Q: What does DFT-PBEsol give for velikite (Cu$_{2}$HgSnS$_{4}$) (-2.4% strain applied along the [100] axis)?
A: The frequency of the lowest Γ-point optical mode (negative values denote imaginary frequencies) is 43.95 cm⁻¹.